Simulation summary

CoFrF₆ (space group P1̄) by r2SCAN+U → nearest-neighbour Co–F distance 1.74 Å, nearest-neighbour Fr–F distance 3.13 Å
Cu₃PtBa₄ (space group Pmm2) by r2SCAN meta-GGA → D(EF) 0.74 per eV per atom
Sn₅Pt₃Ca₂ (space group Pnma) by r2SCAN meta-GGA → D(EF) 0.26 per eV per atom
Ga₂CaS₄ (space group Cccm) by r2SCAN shifted to the HSE06 gap → direct optical absorption onset E_onset at 1 μm⁻¹ 4.51 eV, calculated onset energy in excess of the band gap Eg 0.72 eV, direct optical absorption onset E_onset at 10 μm⁻¹ 4.71 eV, direct optical absorption coefficient α at λ = 589 nm 0.00 per μm, theoretical maximum power conversion efficiency of a 0.5 μm thick solar cell from direct absorption 0.0 %